First-principles data

[r²SCAN] trigonal Ga3Al3N4P2 in P3m1, #156, S substitutional on N (SN) (site 3 of 4), 1 out of 12: N(E) within ~0.4 eV of E_F = 0.118 states/eV per atom
[GGA-PBEsol] monoclinic Ti5Nb3C4 in Cm, #8, neutral Nb vacancy (VNb) (site 2 of 2), vs. pure elements, 24 atoms/cell: E_f = 4.18 eV